Simulation summary

## Tl₂HgSe₂ in No. 55, (010) surface, slab thickness = 22.8 Å
r²SCAN results
mean NN distance: 2.716 Å
vertical distance between the film's topmost and bottommost nuclei: 21.43 Å
shortest interatomic distance d_min: 2.438 Å

## Fe₅As in No. 65, (010) surface, slab thickness = 17.8 Å
BEEF-vdW results
net magnetization: 1.78 μB per atom